r²SCAN+rVV10 gives a free-standing (011) film of 8 cation layers cut from polar orthorhombic (Pca21) Hf0.5Zr0.5O2 (polar axis c, Hf and Zr in alternate planes, with 3 NH3 taken up on each face per 37 Å² cell) (remark: not checked against measurements; includes the effect of the field from its faces' net charge) a surface excess stress per side of the slab, parallel to the 5.25 Å cell axis (negative if compressive) of -1.88 N/m, a surface excess stress per side of the slab, at right angles to the 5.25 Å cell axis (negative if compressive) of -1.31 N/m and an unsigned excess shear stress τ per film face along the cell's 5.25 Å side of 0.01 N/m.